crystal & symmetry & case & method & result \\
\hline
ordered W₀.₅Mo₀.₅Se₂ & P3̄m1 & (0001) in-plane biaxial strain of +3%, no out-of-plane cell relaxation & rev-vdW-DF2 & E(ε) − E(0) 23.69 meV/atom; average in-plane stress (tensile positive) 5.928 GPa \\
Hf₂ZrNb₂N₅ & Immm & (001) in-plane biaxial strain of +2.25%, no out-of-plane cell relaxation & DFT (PBEsol) & E(ε) − E(0) 22.88 meV/atom; average in-plane stress (tensile positive) 14.09 GPa \\
In₅Ga₂PAs₆ & R3m & (0001) in-plane biaxial strain of +1.5%, no out-of-plane cell relaxation & DFT (PBEsol) & E(ε) − E(0) 4.916 meV/atom; average in-plane stress (tensile positive) 1.999 GPa \\
ordered Ga₀.₅Al₀.₅As₀.₅Sb₀.₅ & R3m & biaxially strained by +2% in the (101̄0) plane & DFT (PBEsol) & E(ε) − E(0) 7.529 meV/atom; average in-plane stress (tensile positive) 2.352 GPa \\
ordered Mg₀.₆Zn₀.₄O & C2/m & biaxially strained by -1.6% in the (001) plane & DFT (PBE) & E(ε) − E(0) 5.023 meV/atom; average in-plane stress (tensile positive) -5.047 GPa \\
Ti₂IrNiSi₂ & P2₁/m & uniaxial strain ε = +1.5% along [001] & PET-OMat-S (machine-learned potential) & E(ε) − E(0) 2.014 meV/atom; stress along the uniaxial loading direction (positive for tension) 3.151 GPa \\
PdNi3In2 & P-6m2 & -1.5% biaxial strain in the (0001) plane, other dimensions held & PET-OMat-S (machine-learned potential) & E(ε) − E(0) 7.202 meV/atom; average in-plane stress (tensile positive) -4.831 GPa \\
Hf₃S₄Se₂ & P3̄m1 & biaxially strained by +1% in the (0001) plane & rev-vdW-DF2 & E(ε) − E(0) 2.276 meV/atom; average in-plane stress (tensile positive) 1.547 GPa \\